Within HSE06, a neutral Si-on-C antisite in SnSi4CGe4 (space group I-4m2) (50-atom cell) is found to have a DOS within ~0.4 eV of E$_F$ of 0.103 states/eV per atom. RuPtAl$_2$ (space group P4/mmm) was studied in r2SCAN, where its DOS within ~0.4 eV of E$_F$ equals 0.170 states/eV per atom. Within TM, a neutral vacant Sc site in Sc$_2$FeAu (space group P4/mmm) (32 atoms per supercell) is found to have a DOS within ~0.4 eV of E$_F$ of 0.598 states/eV per atom. A neutral vacant Zn site (site 1 of 3) in Ba$_2$Pt$_3$PdZn$_4$ (space group P$\bar{4}$m2) (30 atoms per supercell) was studied in HSEsol, where its DOS within ~0.4 eV of E$_F$ equals 0.236 states/eV per atom. AuNb3N (space group No. 166) was studied in r2SCAN+SOC, where its DOS within ~0.4 eV of E$_F$ equals 0.709 states/eV per atom. A substitutional Hf impurity at the Nb site (site 2 of 5) in Nb$_5$CrCN$_5$ (space group Pm) (site fraction 1/10) was studied in r2SCAN+rVV10 (remark: not the ground state), where its DOS within ~0.4 eV of E$_F$ equals 0.369 states/eV per atom, its spin polarization near the Fermi level equals 4.36 % and its highest spin moment of any atom equals 2.755 μ_B. A substitutional Ru impurity at the Al site in CsCl-type iron monoaluminide (site fraction 1/16) was studied in LDA, where its DOS within ~0.4 eV of E$_F$ equals 1.199 states/eV per atom, its spin polarization near the Fermi level equals -36.41 % and its highest spin moment of any atom equals 0.633 μ_B. A substitutional Eu impurity at the Sr site in SrCa$_3$Mg (space group Pm$\bar{3}$m) (site fraction 1/6) was studied in PBEsol, where its DOS within ~0.4 eV of E$_F$ equals 1.224 states/eV per atom, its spin polarization near the Fermi level equals 10.06 %, its net spin magnetisation per cell equals 7.614 μ_B and its highest spin moment of any atom equals 7.107 μ_B. Within HSE06, a substitutional P impurity at the S site (site 3 of 3) in Ag$_2$GaS$_3$ (space group Cc) (site fraction 1/24) is found to have a DOS within ~0.4 eV of E$_F$ of 0.430 states/eV per atom. NiCuSn$_2$ (space group P$\bar{3}$m1) was studied in HISS, where its DOS within ~0.4 eV of E$_F$ equals 0.291 states/eV per atom. A neutral vacant Nb site in TiNbRu$_2$ (space group P4/mmm) (32 atoms per supercell) was studied in HSE06, where its DOS within ~0.4 eV of E$_F$ equals 0.342 states/eV per atom. Ni$_2$AgIn (space group P$\bar{3}$m1) was studied in r2SCAN+rVV10, where its DOS within ~0.4 eV of E$_F$ equals 0.812 states/eV per atom.